Calculated properties

We ran r²SCAN on KBaHgBi (space group F$\bar{4}$3m, no. 216) and found that its density is 6.54 g/cm³, its energy above competing phases is -23 meV/atom and its cohesive energy is 2.17 eV/atom.

We ran GGA-PBE on Ta$_{2}$OsIr (space group I4/mmm, no. 139) and found that its density is 19.04 g/cm³, its energy above competing phases is 61 meV/atom, its cohesive energy is 8.39 eV/atom and its states at Fermi level is 0.99 per eV per atom.

We ran GGA-PBE on NaPd$_{2}$B$_{2}$ (space group Fddd, no. 70) and found that its density is 5.70 g/cm³, its energy above competing phases is 243 meV/atom, its cohesive energy is 4.19 eV/atom and its states at Fermi level is 0.29 per eV per atom.

We ran r2SCAN+U on Mn2MoF7 (space group P-1) and found that its density is 4.23 g/cm³ and its energy above competing phases is 67 meV/atom.